According to DFT-PBE, the (001) surface of Ag3Au (space group C2/m) (9.8 Å film) has a DOS within ~0.2 eV of EF of 0.269 states/eV per atom.

According to PBEsol+D3, Pb3Ge2Si (space group P3m1) has a DOS within ~0.2 eV of EF of 0.155 states/eV per atom.

At the DFT-r2SCAN level, the (001) surface of rock-salt NbC (space group Fm-3m) (6.7 Å film) shows a DOS within ~0.2 eV of EF of 0.356 states/eV per atom.

According to DFT-PBEsol, the (100) surface of RhTe2 (space group Pnnm) (13.5 Å film) (remark: doubtful) has a DOS within ~0.2 eV of EF of 0.791 states/eV per atom.

According to DFT-r2SCAN, Ni2CoSi6 (space group P-3m1) has a DOS within ~0.2 eV of EF of 0.160 states/eV per atom.

At the r2SCAN+rVV10 level, an isolated sheet of ordered ZrSnS0.5Se3.5 (space group Cm) (1 layer) shows a DOS within ~0.2 eV of EF of 0.128 states/eV per atom.

According to DFT-PBEsol, the (010) surface of WNb (space group Cmmm) (11.2 Å film) has a DOS within ~0.2 eV of EF of 0.809 states/eV per atom.

According to DFT-PBE, the (010) surface of MoNb (space group Cmmm) (6.9 Å film) has a DOS within ~0.2 eV of EF of 1.140 states/eV per atom.

According to DFT-PBEsol, the (100) surface of Mo2Ta (space group Fmmm) (4.8 Å film) has a DOS within ~0.2 eV of EF of 1.504 states/eV per atom.

According to DFT (LDA), the (110) surface of W6Ti (space group C2/m) (8.6 Å film) has a DOS within ~0.2 eV of EF of 0.795 states/eV per atom.

According to DFT-PBEsol, the (110) surface of CsCl-type AlRh (10.6 Å film) has a DOS within ~0.2 eV of EF of 0.361 states/eV per atom.

At the DFT-PBE level, the (110) surface of monoclinic Cr3Se4 (space group C2/m) (7.0 Å film) shows a DOS within ~0.2 eV of EF of 0.417 states/eV per atom, a spin polarisation near the Fermi level of 100 % and a highest spin moment of any atom of 3.126 μB.

At the DFT (LDA) level, ZrSe3 (space group P21/m) shows a DOS within ~0.2 eV of EF of 0.110 states/eV per atom.

At the PBE+D3(BJ) level, Pt2Se3Te (space group P3m1) shows a DOS within ~0.2 eV of EF of 0.312 states/eV per atom.

At the DFT-PBEsol level, the (10-10) surface of ZrN (space group P63/mmc) (10.9 Å film) shows a DOS within ~0.2 eV of EF of 0.393 states/eV per atom.

According to DFT-PBE, a (100)-oriented film of ordered Hf0.5Zr0.5Si (about 11 Å thick (on the ordered crystal's own axes), with Nb for the outermost Zr) has a DOS within ~0.2 eV of EF of 0.487 states/eV per atom.